DFT results

trigonal Na3Lu4YAg2O10 (No. 164) by r2SCAN meta-GGA -> net spin moment 0.00 Bohr magnetons per atom
La2BeGeO6 (R-3) by r2SCAN meta-GGA -> net spin moment 0.00 Bohr magnetons per atom
trigonal CuAsTe (No. 164) by r2SCAN meta-GGA -> net spin moment 0.00 Bohr magnetons per atom
NaCd2Ta2N5 (Cmc21) by r2SCAN meta-GGA -> net spin moment 0.00 Bohr magnetons per atom
Nb2VO3 (P4/mmm) by r2SCAN meta-GGA -> net spin moment 0.00 Bohr magnetons per atom
hexagonal BeGeO3 (No. 185) by r2SCAN meta-GGA -> net spin moment 0.00 Bohr magnetons per atom
Ba4As2Te (I-42d) by r2SCAN+rVV10 -> net spin moment 0.00 Bohr magnetons per atom
rhombohedral GeSi3 (No. 166) by r2SCAN meta-GGA -> net spin moment 0.00 Bohr magnetons per atom
cubic Ti7N8 (No. 215) by r2SCAN meta-GGA -> net spin moment 0.00 Bohr magnetons per atom
rhombohedral SnGeO3 (No. 167) by r2SCAN meta-GGA -> net spin moment 0.00 Bohr magnetons per atom
hexagonal K2Nb3Se6 (No. 193) by DFT (PBEsol) -> net spin moment 0.00 Bohr magnetons per atom
orthorhombic Cs2PdAu2 (No. 71) by r2SCAN+rVV10 -> net spin moment 0.00 Bohr magnetons per atom
orthorhombic Fe13Pt3 (No. 38) by r2SCAN meta-GGA -> net spin moment 2.40 Bohr magnetons per atom
tetragonal Ti3Re2In2 (No. 139) by r2SCAN meta-GGA -> net spin moment 0.00 Bohr magnetons per atom
hexagonal Nb2MoCN2 (No. 187) by r2SCAN meta-GGA -> net spin moment 0.00 Bohr magnetons per atom
monoclinic BaCaZn2Ga2O7 (No. 7) by r2SCAN meta-GGA -> net spin moment 0.00 Bohr magnetons per atom